Simulation summary

TiPd5P (P4/mmm)
functional: r2SCAN
magnetization M: 0.00 Bohr magnetons per atom

Bi10 Ca2 O17 (P1)
functional: r²SCAN+rVV10
stiffness matrix element C44: 15.2 GPa
stiffness matrix element C55: 2.6 GPa
stiffness matrix element C66: 19.8 GPa
stiffness matrix element C14: 1.2 GPa
stiffness matrix element C15: 1.7 GPa
stiffness matrix element C16: 5.3 GPa

AsI3 (P-31m)
functional: r²SCAN+rVV10
NN As–I separation: 2.87 Å

Au1 C1 Rh1 Sr2 (P4/mmm)
functional: r2SCAN
real relative permittivity (n² − k²) at 633 nm: -1.3
imaginary part of the dielectric function at 633 nm: 14

SrMgZnSn2 (I-4m2)
functional: r2SCAN
number of electrons in occupied 3d states per Zn atom: 10
occupied Zn 3d band centre relative to EF: -7.87 eV
number of electrons in occupied 5s states per Sn atom: 1.6
occupied Sn 5s band centre relative to EF: -7.95 eV
number of electrons in occupied 5p states per Sn atom: 3.9
occupied Sn 5p band centre relative to EF: -2.77 eV

SnGeO4 (Cmmm)
functional: r2SCAN
average Bader charge of Sn: 2.64 e
average Bader charge of Ge: 2.56 e
average Bader charge of O: -1.30 e

C₁₀H₁₃N₅O₄ (P2₁)
functional: r²SCAN+rVV10
ΔE_hull: 232 meV per atom
cohesive energy of the solid: 4.75 eV/atom
ρ_calc: 1.56 g cm⁻³

Ba2 Nb5 O15 Sr1 (P4/mbm)
functional: r2SCAN
ρλ along the worst axis: 114 ×10⁻¹⁶ Ω m²